Computed values

Formula	Space group	Case	Theory	Remark	Result
C	Fd-3m	Ir on C's site, net spin 1 μB at charge 0 and 0 μB at charge -1	DD-r²SCAN	such values missed their lab check	emission FWHM at 0 K for electron capture in charge state 0 0.20 eV; FWHM at 0 K of the luminescence from hole capture by a centre of charge -1 0.17 eV
sapphire (alumina)	-	Ag_{Al}, N↑ − N↓ equivalent to 2 μB at q = 0 and 1 μB at q = -1	DD-r²SCAN	such values missed their lab check	emission FWHM at 0 K for electron capture in charge state 0 0.68 eV; FWHM at 0 K of the luminescence from hole capture by a centre of charge -1 0.65 eV
ordered Hf0.5Zr0.5O2	Pc	Au_{Hf}, N↑ − N↓ equivalent to 0 μB at q = +1 and 1 μB at q = 0	DD-r²SCAN	such values missed their lab check	emission FWHM at 0 K for electron capture in charge state +1 0.59 eV
4H-silicon carbide	P6_3mc	(V_{Si} + Ti_{Si}) complex, hk configuration on Si sites, total magnetic moment 3 μ_B for q = -1 and 2 μ_B for q = -2	HSE06	the same atoms are lower as another defect; the spin is unsure; such values missed their lab check	emission FWHM at 0 K for electron capture in charge state -1 0.30 eV; FWHM at 0 K of the luminescence from hole capture by a centre of charge -2 0.36 eV
o-hafnium oxide	Pca2_1	N_{O}, 3-coordinate O site, mean O–Hf bond length 2.10 Å, spin-only moments 1 μB (charge +2) and 0 μB (charge +1), charge +1 in a higher-lying local minimum	HSE06	such values missed their lab check	emission FWHM at 0 K for electron capture in charge state +2 0.55 eV; FWHM at 0 K of the luminescence from hole capture by a centre of charge +1 0.54 eV
β-gallium oxide	C2/m	vanadium dopant on a gallium site, on Ga bonded to 6 O at 2.00 Å on average, magnetization 1 μB per cell at charge +1 and 2 μB per cell at charge 0	DD-r²SCAN	the host also self-traps holes; such values missed their lab check	FWHM at 0 K of the luminescence from hole capture by a centre of charge 0 0.59 eV
rutile tin dioxide	-	Ca_{Sn}, N↑ − N↓ equivalent to 2 μB at q = 0 and 1 μB at q = -1	HISS	such values missed their lab check	emission FWHM at 0 K for electron capture in charge state 0 0.55 eV
aluminum nitride	-	(V_{Al} + Sc_{Al}) complex, N↑ − N↓ equivalent to 3 μB at q = 0 and 2 μB at q = -1	HISS	the spin is unsure; such values missed their lab check	emission FWHM at 0 K for electron capture in charge state 0 0.53 eV
zircon-type hafnium silicate	-	Si_{Hf}, N↑ − N↓ equivalent to 1 μB at q = -1 and 0 μB at q = -2	DD-r²SCAN	such values missed their lab check	FWHM at 0 K of the luminescence from hole capture by a centre of charge -2 0.70 eV
rutile titanium dioxide	-	Mo_{Ti}, N↑ − N↓ equivalent to 1 μB at q = +1 and 2 μB at q = 0	DD-r²SCAN	depends on the cell's size; the host also self-traps holes; such values missed their lab check	FWHM at 0 K of the luminescence from hole capture by a centre of charge 0 0.45 eV
germanium	-	(Sn_{Ge} + N_{Ge}) complex, N↑ − N↓ equivalent to 0 μB at q = +1 and 1 μB at q = 0	HISS	such values missed their lab check	emission FWHM at 0 K for electron capture in charge state +1 0.06 eV; FWHM at 0 K of the luminescence from hole capture by a centre of charge 0 0.06 eV
alpha-quartz silica	P3_221	(P_{Si} + C_{O}) complex, N↑ − N↓ equivalent to 1 μB at q = 0 and 0 μB at q = -1	r2SCAN	such values missed their lab check	emission FWHM at 0 K for electron capture in charge state 0 0.67 eV; FWHM at 0 K of the luminescence from hole capture by a centre of charge -1 0.67 eV
silicon	-	(Sn_{Si} + In_{Si}) complex, N↑ − N↓ equivalent to 1 μB at q = 0 and 0 μB at q = -1	HISS	the pair isn't bound at some charges; such values missed their lab check	emission FWHM at 0 K for electron capture in charge state 0 0.16 eV; FWHM at 0 K of the luminescence from hole capture by a centre of charge -1 0.14 eV
argutite (germanium dioxide)	-	Nb_{Ge}, N↑ − N↓ equivalent to 0 μB at q = +1 and 1 μB at q = 0	DD-r²SCAN	such values missed their lab check	emission FWHM at 0 K for electron capture in charge state +1 0.59 eV; FWHM at 0 K of the luminescence from hole capture by a centre of charge 0 0.59 eV
indium phosphide	-	Tc_{In}, N↑ − N↓ equivalent to 1 μB at q = +1 and 0 μB at q = 0	r2SCAN	such values missed their lab check	emission FWHM at 0 K for electron capture in charge state +1 0.11 eV; FWHM at 0 K of the luminescence from hole capture by a centre of charge 0 0.11 eV
gallium phosphide	-	Zr_{Ga}, N↑ − N↓ equivalent to 0 μB at q = +1 and 1 μB at q = 0	HISS	such values missed their lab check	emission FWHM at 0 K for electron capture in charge state +1 0.14 eV; FWHM at 0 K of the luminescence from hole capture by a centre of charge 0 0.14 eV
c-indium oxide	-	(V_{In} + Ga_{In}) complex, at In sites with 6 O neighbors (average 2.19 Å) and 6 O neighbors (average 2.19 Å), spin moment 3 μB in the +2 charge state and 2 μB in the +1 charge state	HISS	the same atoms are lower as another defect; such values missed their lab check	emission FWHM at 0 K for electron capture in charge state +2 0.50 eV
sinoite (disilicon dinitride oxide)	-	Ti_{Si}, N↑ − N↓ equivalent to 1 μB at q = -1 and 2 μB at q = -2	HISS	one charge is never the lowest (negative U); such values missed their lab check	FWHM at 0 K of the luminescence from hole capture by a centre of charge -2 0.61 eV
gallium nitride	-	(V_{Ga} + In_{Ga}) complex, N↑ − N↓ equivalent to 3 μB at q = 0 and 2 μB at q = -1	HISS	the spin is unsure; such values missed their lab check	emission FWHM at 0 K for electron capture in charge state 0 0.43 eV; FWHM at 0 K of the luminescence from hole capture by a centre of charge -1 0.41 eV
zinc-blende CdTe	F-43m	Os on Cd's site, net spin 1 μB at charge +1 and 2 μB at charge 0	HISS	the spin is unsure; such values missed their lab check	emission FWHM at 0 K for electron capture in charge state +1 0.12 eV; FWHM at 0 K of the luminescence from hole capture by a centre of charge 0 0.12 eV